Calculated properties

At the PET-OMAD-S (machine-learned potential) level, BeCdPb2P4 (I-4) shows a lowest zone-center optical phonon frequency (negative if imaginary) of 58.92 cm^-1, an isotropic average of the lattice thermal conductivity tensor at 300 K of 7.297 W m-1 K-1, a lattice contribution to the thermal conductivity normal to the c axis at 300 K of 7.316 W m-1 K-1, a lattice thermal conductivity in the c direction at 300 K of 7.258 W m-1 K-1 and an average lattice thermal conductivity of the isotopically pure crystal at 300 K of 7.380 W m-1 K-1.

At the LDA level, Pb3Si5Ge8 (R3m) shows a density of states within about 0.4 eV of the Fermi energy of 0.147 states/eV per atom.

According to LDA, NbPtAl2 (P4/mmm) (+0.75% uniaxial strain along [001]) has a density of states within about 0.2 eV of the Fermi energy of 0.463 states/eV per atom and a mean Fermi speed of 4.269 10⁵ m/s.

According to r2SCAN, Ag3Ga (P-6m2) has a ρ_calc of 9.587 g/cm3, an average nearest-neighbor distance of 2.813 Å, an a-axis lattice constant of 2.936 Å, a lattice parameter c of 9.123 Å and an avg. NN distance at the Ga site (12 neighbors) of 2.860 Å.

According to HSE06, AgRuGa (Pmmm) has a bulk elastic modulus of 122 GPa.

According to MACE-MPA-0 (machine-learned potential), Ba2AuAl2 (R-3m) has a bulk elastic modulus of 19 GPa.

At the PBEsol level, Cs3NaTe (Pm-3m) shows an E_f of -0.51 eV per atom.

According to r2SCAN, ZrMoZn4 (F-43m) has a density of states within about 0.2 eV of the Fermi energy of 0.407 states/eV per atom, an orientationally averaged unscreened plasma frequency of 2.313 eV and a directionally averaged resistivity–mean free path product of 28.50 10⁻¹⁶ Ω m².

According to r2SCAN+SOC, TiZrMo2Si2 (I4mm) has an E_f of -0.58 eV per atom.

According to HSE06, In3AlPN3 (P3m1) has a computed energy gap of 0.00 eV.

According to GFN1-xTB (tight binding), Ga5NP4 (R3m) (remark: without LO-TO splitting) has a highest phonon wavenumber at q = 0 (without LO–TO splitting) of 431 cm^-1.

At the vdW-DF-cx level, ScNb2Pt6Ni3 (C2/m) (remark: doubtful: it includes the strain energy of another functional's geometry) shows an E_f of -0.64 eV per atom.